First-principles data

formula	system	method	remark	result
amorphous SiO2 with an orthorhombic Hf0.5Zr0.5O2(100) overlayer	Zr atom (bonded to 6 O at 2.01 to 2.53 Å; 2.0 Å from the defect's centre; 3.7 Å into the orthorhombic Hf0.5Zr0.5O2 from the interface) at an O vacancy (charge 0; 3.0 Å into the orthorhombic Hf0.5Zr0.5O2 from the interface) in a stack	DFT-HSE06	one small model of the interface; the alloy is an ordered stand-in	q_IAO(Zr) in the ground state 1.27 e
unsupported (010) nanosheet comprising 6 cationic layers of orthorhombic Pca21-HfO2	polar c axis, 2×1 supercell, clean surfaces	r²SCAN+rVV10	not checked against measurements	surface formation energy (mean of both faces) 2.19 J/m2; ΔE vs. bulk monoclinic (P21/c) 643.4 meV per cation; total energy of the corresponding bulk phase relative to the bulk m-phase (P21/c) 44.8 meV per cation; absolute vacuum-level difference between the two surfaces 0.03 eV